Computed values

water-induced Si–O bond scission in aqueous Si(OH)₂F-OSi(OH)₃ (a molecular model of SiO₂), 2 further explicit waters, in pure water, an alternative to the lowest path found, associative path / ωB97M-V/C-PCM//B3LYP-D4 (remark: this method missed its lab check) / overall free-energy barrier ΔG‡ (25 °C, largest climb from the reactants or any earlier minimum) 65.9 kJ/mol
gaseous BMe2(OAc), name: (acetato)dimethylborane / G0W0@ωB97X-D3(BJ)//ωB97X-D3(BJ) / ionization energy of occupied level 1, counted from the highest, degenerate levels grouped 11.0 eV / ionization energy of occupied level 2, counted from the highest, degenerate levels grouped 11.8 eV / ionization energy of occupied level 3, counted from the highest, degenerate levels grouped 12.0 eV / ionization energy of occupied level 4, counted from the highest, degenerate levels grouped 12.3 eV / ionization energy of occupied level 5, counted from the highest, degenerate levels grouped 13.3 eV / ionization energy of occupied level 6, counted from the highest, degenerate levels grouped 13.9 eV
the reaction RuCl2(CO)3* + H* → RuCl(CO)3* + HCl* on Ru(0001) / harmonic transition-state theory on rev-vdW-DF2 (remark: this method missed its lab check on barriers; a ligand is bound by another atom than usual; the path's real top is probably higher; only an estimate, as no saddle converged) / log10 of the reverse rate constant in s⁻¹ at 300 °C, per site at unit coverages 7.2
clean (001)-oriented C54 TiSi₂ surface, W atom (bonded to 4 N, and to 2 Si of the surface) of intact adsorbed W(NtBu)2(NMe2)2, coverage 0.64 per nm² / r2SCAN+rVV10 (remark: the thin slab distorts; the surface is metastable, as it has a lower form; partly dissociated, with a bond stretched by over 18%; a bond of the surface opens) / shortest W-N bond distance 1.78 Å / largest bond length d(W–N) 2.41 Å / shortest W(adsorbate)–Si(surface) bond length 2.55 Å / d_max(W–Si_surf) 2.67 Å / height h above the top non-H atom of the adsorbate-free slab 2.1 Å
monoclinic HfO2 (P21/c), F on O's site next to Nb on Hf's site, charge 0, spin 1, on the O site with 3 Hf at a mean 2.08 Å, about C1 symmetry, nucleus: Hf with 7 O at 2.02 to 2.26 Å, 3.92 Å from the atom with the most spin / PBEsol on HSE06 geometries (remark: hardly checked against measurements for such a metal; the isotropic part lacks core polarization) / ¹⁷⁷Hf isotropic hyperfine parameter a_iso 3.96 MHz / dipolar ¹⁷⁷Hf hyperfine coupling constant T (A∥ = a_iso + 2T) -0.36 MHz
(0001) face of AlN with three quarters of its outermost aluminum atoms bound to OH and the remainder to H₂O, surface O atom (bonded to 2 H and Al; donating 2 H bonds to O; level with the adsorbate-free surface's top heavy atom; O-Al 1.82 Å) beside reacted acetic acid (split into C2H3O2 (on Al) and H (on O)), coverage 1.00 per nm² / r2SCAN on r2SCAN+rVV10 geometries (remark: the slab has an unscreened polarization field; the surface is metastable, as it has a lower form; other products may be lower) / O Bader charge (ground state) -1.47 e / q_Bader(O) with the core hole (hole charge included) -0.88 e
cubic TaN(100), initially unterminated, after 5.2 N/nm² were exchanged for 2 O each, reaction N(surface) + O2(g) → 2 O(surface) + 1/2 N2(g), 0.77 nm² cell / r2SCAN+rVV10 (remark: not checked against measurements; a rebuilt layer, which a real surface needn't reach; the slab may be too thin; the starting surface has a lower form) / ΔEr averaged over coverage from 0 to this value -7.41 eV
alpha-quartz SiO2 (P3221), P on Si's site next to interstitial H, net spin 1 μB at charge -1 and 0 μB at charge -2, in a metastable form at charge -1 / r2SCAN + one-dimensional multiphonon theory with HSE06 coupling (remark: one charge is never the lowest (negative U); the pair isn't bound at some charges; the repulsion is overstated; such values missed their lab check badly, and real capture can be far faster) / electron capture cross-section σn at room temperature via direct multiphonon emission, defect charge q = -1 before capture 3.7e-22 cm²
interstitial H near the amorphous SiO₂/β-Ga₂O₃(2̄01) interface, 1.6 Å into the amorphous SiO2 from interface 2, bonded to 1 O at charge +1, bonded to 1 Ga at charge -1 / HSE06 (remark: one site in one model; not converged with the cell's size; its depth differs with its charge; this method missed its lab check) / (+1/-1) CTL referenced to the VBM of β-Ga₂O₃ 3.86 eV / transition level below conduction band of β-Ga2O3 (+1/-1) 0.33 eV / ε(+1/-1) − E_VBM, a-SiO₂ 4.27 eV / (+1/-1) charge transition level below the CBM of amorphous SiO₂ 3.20 eV
reaction Zr(CH₃)₂* + H* → Zr(CH₃)* + CH₄* on Si-terminated ZrSi₂(021) (axes c < a < b) / r2SCAN+rVV10//rev-vdW-DF2 (remark: the same calculation in rev-vdW-DF2 missed its lab check; the saddle is only one stage's, and another may be higher; DFT didn't follow the whole path) / activation energy relative to the separately adsorbed reactants 1.19 eV
cubic Al (Fm3̄m), randomly distributed Mo_Al substitutional defects, 2.9 per 100 lattice sites, atoms at rest, averaged over directions / PBEsol + Kubo-Greenwood / ρ0 20.7 uOhm cm / residual electrical resistivity normalized by defect concentration 7.2 μΩ cm per % of sites
InGaZnO4 (P2/m), W on In's site next to Zn on Ga's site, Ga and Zn ordered in rows, charge 0, spin 1, on the In site with 6 O at a mean 2.19 Å, about Cs symmetry, nucleus: O with 1 W at 2.03 Å, 1 Zn at 2.05 Å and 2 In at 2.19 to 2.24 Å, 2.03 Å from the atom with the most spin, mean of 2 alike / HSE06 (remark: sensitive to the k-mesh) / ¹⁷O A-tensor eigenvalue of smallest magnitude 1.20 MHz / oxygen-17 hyperfine interaction tensor eigenvalue with the middle absolute value 2.07 MHz / principal component of A(¹⁷O) with the largest absolute value -6.30 MHz / core-polarization contribution to the ¹⁷O isotropic hyperfine coupling constant 0.38 MHz
cubic GaP (F4̄3m), B substituting for Ga at the (111) coherent twin boundary, a rotation twin, charge 0 / PBEsol on rescaled r2SCAN geometries (VASP) (remark: not checked against measurements) / E_seg at the site nearest the fault plane, negative for binding 0.050 eV / minimum segregation energy among sites near the fault, negative if attractive -0.012 eV
Ge(100)(2×1) with two Br atoms per dimer (one on each Ge), etch step (*Ge)GeBr3 + HBr(g) → *GeH + GeBr4(g) (HBr breaking the last Ge-Ge back bond; once the site has reacted with 2 HBr), 1.28 nm² cell / RPBE//r2SCAN+rVV10 (remark: not checked against measurements; includes the strain of a crowded layer; may include the relief of strain in an etched pit) / ΔE (separated reactants → separated products) -2.61 eV / E(adsorbed products) − E(separated reactants) -2.30 eV / desorption energy of the gas-phase product -0.31 eV
a Si dangling bond (backed by three O) near the interface of SiO2 on Si0.75Ge0.25(110) strained to Si, 4.3 Å into the amorphous SiO2 from interface 2, total charge 0, reaction: Si-H + HF → Si-F + H2 / HISS + transition-state theory with a kT/h prefactor (remark: one path at one site in one model; the products have a lower arrangement; not checked against measurements) / zero-point-corrected log10 of the reverse reaction rate in s⁻¹ at 125 °C -20.9 / zero-point-corrected log10 of the reverse reaction rate in s⁻¹ at 400 °C -6.9
α-Al₂O₃, complex of a Zr dopant on an Al site and a F dopant on an O site, charge -1, spin 1/2, about C1 symmetry, nucleus: Al with 5 O at 1.89 to 2.05 Å, 3.06 Å from the atom with the most spin / PBEsol on HSE06 geometries / ²⁷Al CQ -9.02 MHz / atomic spin population (Voronoi partitioning) 0.022 electrons
hexagonal WC (P6̄m2), interstitial He diffusion / RPBE on rescaled r2SCAN geometries (remark: not checked against measurements) / classical migration barrier in the [001] direction (no zero-point correction) 0.87 eV / activation energy for migration parallel to [001] including r2SCAN zero-point energy 0.87 eV
4H-SiC, complex of a vanadium dopant on a Si site and a P dopant on a C site, 4H polytype, charge 0, spin 1, on the quasi-cubic site of C and the quasi-cubic site of Si, about C3v symmetry, nucleus: Si with 3 C at 1.86 to 1.88 Å and 1 P at 2.15 Å, 3.72 Å from the atom with the most spin, mean of 3 alike / PBEsol on HSE06 geometries / atomic spin population (Voronoi partitioning) 0.017 electrons
the gas-phase dissociative electron attachment e⁻ + WCl5(OSiMe3) → WCl4(OSiMe3)⁻ + Cl / B2GP-PLYP-D3(BJ)//ωB97X-D3(BJ) (remark: not checked against measurements) / thermodynamic threshold energy at 0 K -0.18 eV
2H-MoSe₂, Co interstitial / HSE06 (remark: a lower state may be missing; this method missed its lab check) / most positive stable charge state 1 e
β-Si₃N₄(0001) with Cl and NH coverages of 6.0 and 6.0 nm⁻², etch step (*N)2SiCl2 + HCl(g) → (*N)SiCl3 + *NH (HCl breaking the Si-N back bond; once the site has reacted with 1 HCl; the site also has a dative bond to *NH2), 1.50 nm² cell / r2SCAN+rVV10 (remark: includes the relief of any strain from the step before; other bonds change too) / ZPE correction to the reaction energy (separated reactants → product) 0.13 eV
pristine wurtzite ZnO(101̄0), surface Zn atom (bonded to 3 O, and to O of the adsorbate; level with the adsorbate-free surface's top heavy atom; Zn-O 1.90 to 1.99 Å, Zn-adsorbate O 1.98 Å) beside reacted HCOOH (split into CHO2 (on Zn) and H (on O)), coverage 0.75 per nm² / r2SCAN ΔSCF on r2SCAN+rVV10 geometries (remark: other products may be lower) / Zn 2p3/2 CLS relative to the substrate component 0.02 eV / ΔBE_initial(Zn 2p3/2) vs. substrate peak -0.21 eV / final-state component of the Zn 2p3/2 CLS (referenced to the substrate line) 0.23 eV
amorphous In-Zn oxide (In:Zn = 1:2), O atom (bonded to 1 In and 3 Zn; 1.74 Å from the defect) at interstitial H (charge -1; as a hydroxyl; nearest metals Zn at 2.4 Å, Zn at 2.4 Å, Zn at 2.4 Å, Zn at 2.4 Å and In at 2.5 Å) / r2SCAN (remark: not checked against measurements; a learned potential made the glass; it may ionize in a larger cell; metals trap two of the electrons, and in HSE06 such forms are almost never as stable as charge +1; without the cell's charged background, about 0.2 eV higher per unit of positive charge; with the core hole its sign may differ) / initial-state ΔBE(O 1s) vs. the O mean in the defect-free film -0.49 eV / initial-state O 1s core-level binding energy shift relative to the same atom in the defect-free structure 0.03 eV
amorphous In₂O₃ (a-In₂O₃), O atom (bonded to 4 In; 2.92 Å from the defect) at interstitial H (charge -1; as H on metal; nearest metals In at 1.8 Å, In at 2.0 Å, In at 3.1 Å, In at 3.2 Å and In at 3.2 Å) / r2SCAN (remark: such values missed their lab check; a learned potential made the glass; usually not the lowest form at this charge) / ¹⁷O QCC (C_Q) 1.83 MHz / asymmetry parameter of the nuclear quadrupole interaction 0.46
monoclinic WO₃ (P2₁/c), Au dopant on a W site, with the pure elements as reservoirs / rev-vdW-DF2 with HSE06 band edges (remark: not checked against measurements) / defect formation energy at mid-gap 11.66 eV / most stable charge state with the Fermi level at midgap -1 e
orthorhombic Ni₂Si (Pnma), Sb diffusion by exchange with a vacancy, starting from Sb on Ni's site and a vacancy of Ni, whose lowest pair has Sb moved to Si's site, axes b < a < c / PBEsol on r2SCAN geometries (remark: not checked against measurements; an upper bound; activation energies built on it missed their lab check) / activation energy for migration in the [010] direction 1.61 eV / upper estimate of the hopping barrier for two-dimensional migration within the (001) plane 1.65 eV / upper bound on the barrier to 3D long-range migration, Em 1.71 eV / highest saddle-point energy for solute jumps, relative to the most stable solute–vacancy pair 1.20 eV
SiH₂Cl₂(a) → SiHCl₂(a) + H(a) on Si-terminated t-WSi₂(112) predosed to a coverage of 6.4 Br atoms/nm², 1.24 nm² cell / rev-vdW-DF2 (remark: this method missed its lab check on clean surfaces' barriers; the surface itself rearranges; an adsorbed state may be short-lived; the layer has a lower arrangement that the search missed; the barrier may be too high, as the path starts above the reactants' lowest state; the layer rearranges into a higher form than its reference, and a lower one may exist) / reaction barrier measured from the adsorbed reactant 1.71 eV
Al–P bond cleavage in Al(OH)₂(H₂O)-PH₂ (a cluster model of AlP) by H₃PO₄ in aqueous solution, 3 further explicit waters, etchant at 1 mol/L, an alternative to the lowest path found, direct path with no adduct / ωB97M-V/C-PCM//B3LYP-D4 (remark: this method missed its lab check; the vibrations don't confirm a saddle; the metal has fewer neighbors than in many solids, so may react far more easily than its film; the metal may hold too few waters; ωB97M-V's barriers on metals are below measured ones) / overall free-energy barrier ΔG‡ (25 °C, largest climb from the reactants or any earlier minimum) 30.2 kJ/mol
monoclinic ZrO₂ (P2₁/c), complex of a Mg dopant on a Zr site and a Cl dopant on an O site, in its lowest form at each charge / DD-r2SCAN (remark: not checked against measurements) / charge-state -2 relaxation volume, Fermi level pinned to the valence band edge 10.9 Å³ / relaxation volume for q = -2, EF at the CBM 10.3 Å³
ZnO (P63mc) with V on 1.39% of the Zn sites (5.9×10²⁰ cm⁻³), periodic array of neutral dopants, at the undoped r2SCAN lattice, no spin-orbit coupling / r2SCAN (remark: the same calculation in HSE06 missed its lab check) / calculated band gap change of the undoped host at the same electron concentration in a jellium background -0.012 eV / optical band gap widening (undoped host, same electron concentration, jellium background) 0.947 eV / optical effective mass of the undoped host with the same number of electrons added in a jellium background 0.395 m_0 / unscreened plasma energy ħω_p of the undoped host at the same electron density in jellium 1.43 eV
dissociation of adsorbed CH₂CH into adsorbed CH₂C and H on the Si/Ti-terminated Ti₅Si₃(0001) surface / harmonic transition-state theory on optB88-vdW//rev-vdW-DF2 (remark: the same calculation in rev-vdW-DF2 missed its lab check on barriers; the program warned about an electronic state) / log10 of the forward rate constant in s⁻¹ at 200 °C 5.8 / log10 of the forward rate constant in s⁻¹ at 300 °C 7.2 / log10 of the forward rate constant in s⁻¹ at 400 °C 8.1
Ir(PF₃) adsorbed on silicon-terminated IrSi(011) (lattice axes b < a < c) with a precoverage of 16.5 Si per nm², 1.57 nm² cell / rev-vdW-DF2 (remark: this method missed its lab check on clean surfaces; the surface itself rearranges; the layer rearranges into a higher form than its reference, and a lower one may exist) / E_f (vs. Ir(s), HF(g), PH₃(g), H₂(g)) -3.72 eV / ΔE_ads relative to the clean surface (positive = weaker adsorption) -1.32 eV